Formula; System; Functional; Remark; Zn 2p3/2 core-level shift from the substrate line (final-state part only) [eV]
fluorinated wurtzite ZnO(0001), with 5.6 bridging F per nm²; "surface Zn atom (bonded to 3 O and 2 F; 1.1 Å below the surface's top heavy atom; one of 6 alike)"; r²SCAN ΔSCF on r²SCAN+rVV10 geometries; "its lab check passed, but had no case like this; the slab has an unscreened polarization field"; 0.53